Calculated properties

ZnS in P63/mmc (started as NiAs type) was studied in PBE+D3(BJ), where its enthalpy of formation equals -0.59 eV per atom. When ZnS (zincblende, F-43m) is measured, the formation enthalpy is -206 kJ/mol (298.15 K).
triclinic Na4TeO5 in P-1 was studied in revPBE+D3(BJ) (remark: doubtful: it includes the strain energy of another functional's geometry), where its enthalpy of formation equals -1.64 eV per atom.